DFT results

EAM (force field) predicts that Zr2Fe2Al [Immm] (+1.5% uniaxial strain along [100]) has a volume of 17 A^3/atom.
RPA@r2SCAN predicts that RbBeSb [P-6m2, #187] has an E_form of -0.4 eV per atom.
PBEsol predicts that Al7As2Sb5 [R3m, #160] has an E_form of -0.2 eV per atom.
MACE-MPA-0+D3(BJ) (machine-learned potential) predicts that K5AuSb2 [R-3m] has a bulk elastic modulus of 20 GPa.